Computed values

According to DFT-r2SCAN, a neutral Pt vacancy in PtPd (P-6m2) (36-atom cell) has an electronic density of states near the Fermi level (within about 0.4 eV) of 1.628 states/eV per atom.

According to PBEsol+U, a (101)-oriented surface of tetragonal scheelite BiVO₄ (I4₁/a, #88) (9.3 Å thin film) has an EA of 3.29 eV.

At the DFT-PBEsol level, a (100)-oriented surface of LaPt₂Zn₄ (P4₂/mnm, #136) (11.3 Å thin film) shows an E_surf of 1.63 J/m^2.

According to DFT-r2SCAN, CsOsF₆ (R-3m, #166) has a maximum atom-resolved spin moment of 2.286 Bohr magnetons.

According to DFT-PBEsol, V_Se⁰ (next to 3 Ga) in a sheet of InGa₃Se₃S (cell size N_atoms = 48) has an EA of 4.51 eV.

At the EAM (force field) level, ZrPtNi3Pd (R3m) shows a bulk modulus of 194 GPa.

According to r²SCAN+D3(BJ)-ATM, Mo₃WSe₆S₂ (Cm, #8) (remark: doubtful: it includes the strain energy of another functional's geometry) has a mixing energy relative to Mo₃WS₈ and Mo₃WSe₈ in the Imm2 structure of 1.552 meV atom⁻¹.

At the DFT-PBEsol level, the (100) surface of FePt4 (I4/m) (9.2 Å film) shows an electronic density of states near the Fermi level (within about 0.2 eV) of 1.201 states/eV per atom, a spin polarisation in the vicinity of the Fermi level of -1.68 % and a maximum atom-resolved spin moment of 3.251 Bohr magnetons.